| crystal | space group | case | theory | remark | isotropic ⁶⁹Ga hyperfine coupling a [MHz] | axial ⁶⁹Ga hyperfine coupling b (A∥ = a + 2b) [MHz] |
|---|---|---|---|---|---|---|
| β-Ga2O3 | C2/m | defect pair of a carbon dopant on an oxygen site and a carbon dopant on an oxygen site, charge -1, spin 1/2, on the O site with 3 Ga at a mean 1.87 Å and the O site with 3 Ga at a mean 1.87 Å, about C2h symmetry, nucleus: Ga with 5 O at 1.96 to 2.25 Å and 1 C at 1.99 Å, 1.99 Å from the atom with the most spin, mean of 2 alike | DFT-HSE06 | the isotropic part lacks core polarization | -87.7 | 1.60 |
| wurtzite GaN | P6_3mc | defect pair of a vacant gallium site and a germanium dopant on a gallium site, charge 0, spin 1, about C1 symmetry, nucleus: Ga with 4 N at 1.93 to 1.96 Å, 3.33 Å from the atom with the most spin | DFT-HSE06 | the isotropic part lacks core polarization | -49.4 | 0.59 |
| GaInO4Zn | P2/m | chromium dopant on a gallium site, Ga and Zn ordered in rows, charge +1, spin 1, about Cs symmetry, nucleus: Ga with 4 O at 1.87 to 1.88 Å, 3.18 Å from the atom with the most spin | DFT-HSE06 | the isotropic part lacks core polarization | 18.5 | 1.24 |
| zinc-blende AsGa | F-43m | gallium–arsenic divacancy, charge -1, spin 1/2, about Cs symmetry, nucleus: Ga with 3 As at 2.47 Å, with the most spin | PBEsol on HSE06 geometries | this charge is never the stable one; the isotropic part lacks core polarization | 806 | 61.1 |